Calculated properties

crystal  theory  tungsten-nitrogen distance in the activated complex (bond being broken) [Å]  TS imaginary mode frequency with a frozen slab (absolute value) [cm⁻¹]  q$_{ads}$(TS), net Bader charge [e]  ZPE correction to the forward barrier [eV]
reaction W((CH3)3CN)2(N(CH3)2)2* → W((CH3)3CN)(N(CH3)2)2* + (CH3)3CN* on Si-terminated tetragonal WSi2(112)  rev-vdW-DF2  2.77  85  -1.48  -0.05